DFT results

AgLiS₄Sn₂ [#42] by r²SCAN → N(E_F) including spin-orbit coupling 0.11 per eV per atom
Ni₂Sb₂Sr [#139] by r²SCAN → N(E_F) including spin-orbit coupling 0.47 per eV per atom
Pt2RhAl [Cmmm] by r²SCAN → N(E_F) including spin-orbit coupling 0.67 per eV per atom, SOC-corrected cohesive energy 5.38 eV per atom
IrY₅ [#12] by r²SCAN → N(E_F) including spin-orbit coupling 0.67 per eV per atom, SOC-corrected cohesive energy 4.76 eV per atom
AgAuCu₂ [#225] by r²SCAN → N(E_F) including spin-orbit coupling 0.28 per eV per atom
HfTaNiP [P21/m] by r²SCAN → N(E_F) including spin-orbit coupling 0.60 per eV per atom, SOC-corrected cohesive energy 6.25 eV per atom
AuPt₂Sc₃ [#123] by r²SCAN → N(E_F) including spin-orbit coupling 0.50 per eV per atom
AgBa₂Pt₄Zn₃ [#115] by r²SCAN → N(E_F) including spin-orbit coupling 0.22 per eV per atom
Ca2Au4Zn3In [P-4m2] by r²SCAN → N(E_F) including spin-orbit coupling 0.40 per eV per atom
OSn₂Ti₆ [#164] by r²SCAN → N(E_F) including spin-orbit coupling 0.75 per eV per atom
IrNi₂Pt₂Rh₂ [#12] by r²SCAN → N(E_F) including spin-orbit coupling 1.17 per eV per atom, SOC-corrected cohesive energy 5.20 eV per atom
Al₅PtSc₆ [#65] by r²SCAN → N(E_F) including spin-orbit coupling 0.53 per eV per atom, SOC-corrected cohesive energy 4.52 eV per atom
BaSrCu2Sn4 [Amm2] by r²SCAN → N(E_F) including spin-orbit coupling 0.38 per eV per atom
Au₃Ba₂Ga₄Sn [#115] by r²SCAN → N(E_F) including spin-orbit coupling 0.46 per eV per atom
SSn₆Te₅ [#12] by r²SCAN+rVV10 → N(E_F) including spin-orbit coupling 0.008 per eV per atom
LaPt₃ [#166] by r²SCAN → N(E_F) including spin-orbit coupling 0.81 per eV per atom, SOC-corrected cohesive energy 5.81 eV per atom
AsHfSbZr [#187] by r²SCAN → N(E_F) including spin-orbit coupling 0.26 per eV per atom
Au₂Ba₆CuRh [#146] by r²SCAN → N(E_F) including spin-orbit coupling 0.53 per eV per atom
HfK₃Pu₂Se₆ [#12] by r²SCAN+rVV10 → N(E_F) including spin-orbit coupling 0.57 per eV per atom
Li₂PaPd₅ [#139] by r²SCAN → N(E_F) including spin-orbit coupling 0.49 per eV per atom
TlTi5Se8 [C2/m] by r²SCAN → N(E_F) including spin-orbit coupling 0.36 per eV per atom
AlAu₆Cu [#65] by r²SCAN → N(E_F) including spin-orbit coupling 0.27 per eV per atom
CSnTiZr [#186] by r²SCAN → N(E_F) including spin-orbit coupling 0.43 per eV per atom
PaSn₄Ti₆ [#166] by r²SCAN → N(E_F) including spin-orbit coupling 0.69 per eV per atom
CuScSn [#216] by r²SCAN → N(E_F) including spin-orbit coupling 0.15 per eV per atom
Y10Sb3Se7 [C2/m] by r²SCAN+rVV10 → N(E_F) including spin-orbit coupling 0.44 per eV per atom
CaIn₉Ir₂ [#191] by r²SCAN → N(E_F) including spin-orbit coupling 0.29 per eV per atom
CrAg2Au8 [P-1] by r²SCAN → N(E_F) including spin-orbit coupling 0.30 per eV per atom
LiLaPt2Ge2 [P-3m1] by r²SCAN → N(E_F) including spin-orbit coupling 0.36 per eV per atom
La₂NSbSr [#123] by r²SCAN+rVV10 → N(E_F) including spin-orbit coupling 0.62 per eV per atom
Au₂Ba₃Zn₂ [#71] by r²SCAN → N(E_F) including spin-orbit coupling 0.71 per eV per atom
V2CoIr2CuAl2 [P-4m2] by r²SCAN → N(E_F) including spin-orbit coupling 0.28 per eV per atom, SOC-corrected cohesive energy 5.30 eV per atom